DFT results

Calculations on monoclinic Ba2PtSb2 (C2/m, no. 12) with r2SCAN+rVV10 yield a stiffness matrix element C46 of 1.6 GPa.
With r2SCAN meta-GGA, we obtain for Hf3Zr2Rh2 (C2/m) a D(E_F) of 0.96 per eV per atom.